According to DFT (r2SCAN), a two-dimensional crystal of SnIn2Te4 has a work function of 5.04 eV.